DFT results

When holes trapped by the film itself in amorphous Al₂₈.₅₇Mg₁₄.₂₉O₅₇.₁₄ (mean over sites) is calculated with HSE06 (remark: this method missed its lab check; a learned potential made the glass), the vertical (Franck–Condon) +1 → 0 transition level above the VBM is 2.66 eV and the vertical charge transition level below the CBM, charge +1 to 0 is 2.52 eV.
We ran HSE06 on an interstitial Na atom (Naᵢ) in amorphous O₆₆.₆₇Te₃₃.₃₃ (mean over sites) (remark: this method missed its lab check; a learned potential made the glass; only 2 of 6 sites gave a value) and found that its vertical (Franck–Condon) 0 → +1 transition level above the VBM is 0.72 eV and its vertical charge transition level below the CBM, charge 0 to +1 is 3.22 eV.
When Ge on Si's site in amorphous Si2N2O (mean over sites) is calculated with HSE06 (remark: this method missed its lab check in oxides; a learned potential made the glass; only 2 of 6 sites gave a value), the vertical (Franck–Condon) -2 → -1 transition level above the VBM is 1.84 eV and the vertical charge transition level below the CBM, charge -2 to -1 is 2.86 eV.
We ran HSE06 on a Fe-on-Al substitution (FeAl) in amorphous Al₂₀La₂₀O₆₀ (mean over sites) (remark: this method missed its lab check; a learned potential made the glass) and found that its vertical (Franck–Condon) +1 → 0 transition level above the VBM is 2.37 eV, its vertical charge transition level below the CBM, charge +1 to 0 is 2.90 eV, its vertical (Franck–Condon) 0 → -1 transition level above the VBM is 4.67 eV, its vertical charge transition level below the CBM, charge 0 to -1 is 0.60 eV, its vertical (Franck–Condon) -1 → 0 transition level above the VBM is 1.80 eV and its vertical charge transition level below the CBM, charge -1 to 0 is 3.47 eV.